Calculated properties

Crystal & Space group & System & Method & Remark & ²⁷Al isotropic hyperfine coupling constant [MHz] & b(²⁷Al) = (A$_{∥}$ − A$_{iso}$)/2 [MHz] \\
\hline
alpha-aluminium oxide & R-3c, rhombohedral & complex formed by a Mg atom occupying an Al lattice site and a C atom occupying an Al lattice site, charge -1, spin 1/2, about C1 symmetry, nucleus: Al with 6 O at 1.83 to 2.08 Å, 3.14 Å from the atom with the most spin & r²SCAN on HSE06 geometries & the isotropic part lacks core polarization & 15.4 & 1.46 \\
wurtzite aluminium nitride & - & Os atom occupying an Al lattice site, charge +3, spin 1, about C3v symmetry, nucleus: Al with 4 N at 1.85 to 2.00 Å, 3.21 Å from the atom with the most spin, mean of 6 alike & DD-PBE0 on HSE06 geometries & the isotropic part lacks core polarization & 6.02 & 1.39 \\